Calculated properties

- a-In-Ga-O (cation ratio In:Ga = 1:2), O atom (bonded to 1 In and 2 Ga; 2.96 Å from the defect) at an O vacancy holding two H (charge +2; as one H on metal and a hydroxyl; the missing O was bonded to 2 In and 1 Ga; nearest metals Ga at 1.9 Å, In at 2.7 Å, Ga at 3.0 Å, Ga at 3.2 Å and In at 3.4 Å): HSE06 on r2SCAN geometries (remark: such values missed their lab check; a learned potential made the glass) ¹⁷O QCC (C_Q) 5.92 MHz
- a-Ga-Zn-O (cation ratio Ga:Zn = 1:5), O atom (bonded to 4 Zn; 3.31 Å from the defect) at an O vacancy (charge 0; the missing O was bonded to 4 Zn; nearest metals Zn at 1.5 Å, Zn at 1.5 Å, Zn at 1.9 Å, Zn at 2.4 Å and Zn at 3.4 Å): HSE06 on r2SCAN geometries (remark: such values missed their lab check; a learned potential made the glass) ¹⁷O QCC (C_Q) 2.42 MHz
- a-In-Ga-O (cation ratio In:Ga = 1:5), O atom (bonded to 1 In and 2 Ga at 1.91 to 2.06 Å), defect-free, quenched sample 5: HSE06 on r2SCAN geometries (remark: such values missed their lab check; a learned potential made the glass) ¹⁷O QCC (C_Q) 5.15 MHz
- non-crystalline InGaZnO4, O atom (bonded to 1 In, 1 Ga and 1 Zn; 2.62 Å from the defect) at an O vacancy with one H 4.1 Å away (charge -1; as H on metal; the missing O was bonded to 2 Ga and 1 Zn; the metals nearest to the vacant site are In at 2.0 Å, In at 2.1 Å, In at 2.4 Å, Ga at 2.8 Å and Ga at 3.5 Å): LAK on r2SCAN geometries (remark: such values missed their lab check; a learned potential made the glass; it may ionize in a larger cell; metals trap two of the electrons, and in HSE06 such forms are almost never as stable as charge +1) ¹⁷O QCC (C_Q) 5.79 MHz
- a-In-Zn-O (cation ratio In:Zn = 2:1), O atom (bonded to 2 In and 1 Zn at 1.88 to 2.09 Å), defect-free, quenched sample 8: r2SCAN meta-GGA (remark: such values missed their lab check; a learned potential made the glass) ¹⁷O QCC (C_Q) 4.12 MHz, asymmetry η_Q of the quadrupole coupling tensor 0.75
- a-Ga-Zn-O (cation ratio Ga:Zn = 2:1), O atom (bonded to 1 Ga and 2 Zn at 1.81 to 2.02 Å), defect-free, quenched sample 4: HSE06 on r2SCAN geometries (remark: such values missed their lab check; a learned potential made the glass) ¹⁷O QCC (C_Q) 5.42 MHz
- amorphous mixed oxide of indium, gallium and zinc in the atomic proportions 1:4:1, O atom (bonded to 2 In, 1 Ga and 1 Zn; 1.97 Å from the defect) at an O vacancy (charge +2; the missing O was bonded to 2 Ga and 1 Zn; nearest metals Zn at 2.0 Å, Ga at 2.4 Å, Ga at 3.0 Å, Zn at 3.5 Å and In at 3.6 Å): HSE06 on r2SCAN geometries (remark: such values missed their lab check; a learned potential made the glass) ¹⁷O QCC (C_Q) 3.93 MHz
- amorphous mixed oxide of indium, gallium and zinc in the atomic proportions 3:2:1, O atom (bonded to 2 In and 2 Ga; 3.51 Å from the defect) at an O vacancy with two H 2.1 and 4.1 Å away (charge +2; as one H on metal and a hydroxyl; the missing O was bonded to 1 In and 2 Ga; the metals nearest to the vacant site are Ga at 2.4 Å, In at 2.5 Å, Ga at 2.6 Å, In at 3.2 Å and In at 3.3 Å): r2SCAN meta-GGA (remark: such values missed their lab check; a learned potential made the glass) ¹⁷O QCC (C_Q) -2.91 MHz, asymmetry η_Q of the quadrupole coupling tensor 0.15
- amorphous In-Ga-Zn oxide (In:Ga:Zn = 2:3:1), O atom (bonded to 2 In and 2 Ga; 1.92 Å from the defect) at an O vacancy with one H 6.0 Å away (charge -1; as H on metal; the missing O was bonded to 1 In and 2 Ga; the metals nearest to the vacant site are In at 2.0 Å, Zn at 2.3 Å, Ga at 2.5 Å, Ga at 3.0 Å and In at 3.1 Å): HSE06 on r2SCAN geometries (remark: such values missed their lab check; a learned potential made the glass; it may ionize in a larger cell; metals trap two of the electrons, and in HSE06 such forms are almost never as stable as charge +1; the sign means little, as η is near 1) ¹⁷O QCC (C_Q) 3.25 MHz
- a-Ga-Zn-O (cation ratio Ga:Zn = 1:1), O atom (bonded to 2 Ga and 1 Zn; 3.02 Å from the defect) (the higher in coupling of 2 such) at an O vacancy holding two H (charge 0; as two H on metals; the missing O was bonded to 2 Ga and 1 Zn; nearest metals Ga at 1.8 Å, Ga at 2.1 Å, Zn at 2.1 Å, Ga at 3.5 Å and Zn at 3.7 Å): r2SCAN meta-GGA (remark: such values missed their lab check; a learned potential made the glass) ¹⁷O QCC (C_Q) 6.45 MHz, asymmetry η_Q of the quadrupole coupling tensor 0.29
- a-In-Ga-O (cation ratio In:Ga = 2:1), O atom (bonded to 2 In and 1 Ga; 3.51 Å from the defect) at interstitial H (charge -1; as a hydroxyl; nearest metals Ga at 2.4 Å, In at 2.5 Å, In at 2.7 Å, In at 2.7 Å and In at 2.8 Å): LAK on r2SCAN geometries (remark: such values missed their lab check; a learned potential made the glass; metals trap two of the electrons, and in HSE06 such forms are almost never as stable as charge +1) ¹⁷O QCC (C_Q) 2.49 MHz
- a-Ga-Zn-O (cation ratio Ga:Zn = 5:1), O atom (bonded to 3 Ga and 1 Zn; 2.79 Å from the defect) at an O vacancy holding one H (charge +1; as H on metal; the missing O was bonded to 3 Ga and 1 Zn; nearest metals Ga at 1.7 Å, Ga at 2.1 Å, Ga at 2.3 Å, Zn at 2.8 Å and Ga at 3.5 Å): HSE06 on r2SCAN geometries (remark: such values missed their lab check; a learned potential made the glass) ¹⁷O QCC (C_Q) -2.64 MHz
- a-In-Ga-O (cation ratio In:Ga = 3:1), O atom (bonded to 3 In and 1 Ga; 1.98 Å from the defect) at interstitial H (charge +1; as a hydroxyl; nearest metals Ga at 2.2 Å, In at 2.6 Å, In at 3.0 Å, Ga at 3.1 Å and In at 3.2 Å): HSE06 on r2SCAN geometries (remark: such values missed their lab check; a learned potential made the glass) ¹⁷O QCC (C_Q) -2.68 MHz
- amorphous mixed oxide of indium, gallium and zinc in the atomic proportions 2:1:3, O atom (bonded to 1 In and 3 Zn; 3.82 Å from the defect) at interstitial H (charge +1; as a hydroxyl; nearest metals Zn at 2.2 Å, Zn at 2.4 Å, Zn at 2.4 Å, Zn at 2.5 Å and Zn at 3.2 Å): LAK on r2SCAN geometries (remark: such values missed their lab check; a learned potential made the glass; includes a lasting rearrangement of the glass) ¹⁷O QCC (C_Q) 1.86 MHz
- a-Ga-Zn-O (cation ratio Ga:Zn = 1:2), O atom (bonded to 1 Ga and 3 Zn; 3.38 Å from the defect) at interstitial H (charge -1; as a hydroxyl; nearest metals Ga at 2.3 Å, Zn at 2.4 Å, Ga at 2.6 Å, Ga at 2.7 Å and Zn at 2.8 Å): r2SCAN meta-GGA (remark: such values missed their lab check; a learned potential made the glass; it may ionize in a larger cell; metals trap two of the electrons, and in HSE06 such forms are almost never as stable as charge +1) ¹⁷O QCC (C_Q) -2.81 MHz, asymmetry η_Q of the quadrupole coupling tensor 0.79
- amorphous mixed oxide of indium, gallium and zinc in the atomic proportions 2:1:2, O atom (bonded to 1 In and 3 Zn at 1.95 to 2.22 Å), defect-free, quenched sample 5: HSE06 on r2SCAN geometries (remark: such values missed their lab check; a learned potential made the glass) ¹⁷O QCC (C_Q) -1.45 MHz
- amorphous mixed oxide of indium, gallium and zinc in the atomic proportions 3:1:1, O atom (bonded to 3 In; 2.79 Å from the defect) at an O vacancy holding one H (charge -1; as H on metal; the missing O was bonded to 2 In, 1 Ga and 1 Zn; nearest metals Zn at 2.0 Å, Ga at 2.1 Å, In at 2.3 Å, In at 2.5 Å and In at 3.2 Å): HSE06 on r2SCAN geometries (remark: such values missed their lab check; a learned potential made the glass; it may ionize in a larger cell; metals trap two of the electrons, and in HSE06 such forms are almost never as stable as charge +1) ¹⁷O QCC (C_Q) 5.81 MHz
- amorphous In-Ga oxide (In:Ga = 1:1), O atom (bonded to 2 In and 1 Ga; 2.64 Å from the defect) at an O vacancy holding one H (charge -1; as H on metal; the missing O was bonded to 3 In and 1 Ga; nearest metals Ga at 1.5 Å, In at 2.4 Å, In at 2.4 Å, In at 2.5 Å and Ga at 3.6 Å): HSE06 on r2SCAN geometries (remark: such values missed their lab check; a learned potential made the glass; it may ionize in a larger cell; metals trap two of the electrons, and in HSE06 such forms are almost never as stable as charge +1) ¹⁷O QCC (C_Q) 5.27 MHz
- a-In-Zn-O (cation ratio In:Zn = 5:1), O atom (bonded to 4 In; 2.73 Å from the defect) at an O vacancy holding one H (charge +1; as H on metal; the missing O was bonded to 3 In and 1 Zn; nearest metals In at 2.1 Å, In at 2.2 Å, In at 2.6 Å, Zn at 3.3 Å and In at 3.4 Å): r2SCAN meta-GGA (remark: such values missed their lab check; a learned potential made the glass) ¹⁷O QCC (C_Q) 1.78 MHz, asymmetry η_Q of the quadrupole coupling tensor 0.24
- non-crystalline Ga2O3, O atom (bonded to 4 Ga; to 3 Ga without the defect; 2.59 Å from the defect) at an O vacancy holding two H (charge 0; as two H on metals; the missing O was bonded to 3 Ga; nearest metals Ga at 1.8 Å, Ga at 1.9 Å, Ga at 2.0 Å, Ga at 2.8 Å and Ga at 3.2 Å): HSE06 on r2SCAN geometries (remark: such values missed their lab check; a learned potential made the glass) ¹⁷O QCC (C_Q) -4.16 MHz
- a-In-Zn-O (cation ratio In:Zn = 1:2), O atom (bonded to 1 In and 4 Zn; to 1 In and 3 Zn without the defect; 3.03 Å from the defect) at an O vacancy holding one H (charge -1; as H on metal; the missing O was bonded to 4 Zn; nearest metals Zn at 1.7 Å, Zn at 1.8 Å, Zn at 2.3 Å, Zn at 3.2 Å and Zn at 3.4 Å): r2SCAN meta-GGA (remark: such values missed their lab check; a learned potential made the glass; it may ionize in a larger cell; metals trap two of the electrons, and in HSE06 such forms are almost never as stable as charge +1; includes a lasting rearrangement of the glass) ¹⁷O QCC (C_Q) -3.36 MHz, asymmetry η_Q of the quadrupole coupling tensor 0.80
- amorphous mixed oxide of indium, gallium and zinc in the atomic proportions 4:1:1, O atom (of a hydroxyl; neighbours Ga at 2.12 Å (which has 5 O), In at 2.19 Å (6 O), In at 2.29 Å (6 O); H at 0.986 Å; 0.99 Å from the defect) at interstitial H (charge +1; as a hydroxyl; nearest metals Ga at 2.7 Å, Ga at 2.7 Å, In at 2.8 Å, In at 2.8 Å and In at 3.0 Å): LAK on r2SCAN geometries (remark: such values missed their lab check; a learned potential made the glass) ¹⁷O QCC (C_Q) -5.18 MHz, asymmetry η_Q of the quadrupole coupling tensor 0.26
- a-In-Zn-O (cation ratio In:Zn = 1:1), O atom (bonded to 2 In and 1 Zn at 1.95 to 2.15 Å), defect-free, quenched sample 5: r2SCAN meta-GGA (remark: such values missed their lab check; a learned potential made the glass) ¹⁷O QCC (C_Q) 2.92 MHz, asymmetry η_Q of the quadrupole coupling tensor 0.10
- amorphous mixed oxide of indium, gallium and zinc in the atomic proportions 10:1:1, O atom (bonded to 4 In at 2.07 to 2.27 Å), defect-free, quenched sample 7: HSE06 on r2SCAN geometries (remark: such values missed their lab check; a learned potential made the glass) ¹⁷O QCC (C_Q) 2.33 MHz
- a-In-Zn-O (cation ratio In:Zn = 1:3), O atom (bonded to 1 In and 3 Zn; 3.89 Å from the defect) at an O vacancy (charge +2; the missing O was bonded to 1 In and 3 Zn; nearest metals Zn at 2.3 Å, In at 2.3 Å, Zn at 2.6 Å, Zn at 2.7 Å and Zn at 2.7 Å): LAK on r2SCAN geometries (remark: such values missed their lab check; a learned potential made the glass) ¹⁷O QCC (C_Q) 1.30 MHz
- non-crystalline In2O3, O atom (bonded to 4 In at 2.13 to 2.35 Å), defect-free, quenched sample 5: r2SCAN meta-GGA (remark: such values missed their lab check; a learned potential made the glass) ¹⁷O QCC (C_Q) -1.39 MHz, asymmetry η_Q of the quadrupole coupling tensor 0.71
- amorphous mixed oxide of indium, gallium and zinc in the atomic proportions 1:1:2, O atom (bonded to 2 In and 2 Zn; 3.75 Å from the defect) at interstitial H (charge -1; as a hydroxyl; nearest metals Ga at 2.3 Å, Ga at 2.4 Å, In at 2.8 Å, In at 2.8 Å and Zn at 2.9 Å): HSE06 on r2SCAN geometries (remark: such values missed their lab check; a learned potential made the glass; it may ionize in a larger cell; metals trap two of the electrons, and in HSE06 such forms are almost never as stable as charge +1; includes a lasting rearrangement of the glass) ¹⁷O QCC (C_Q) 2.78 MHz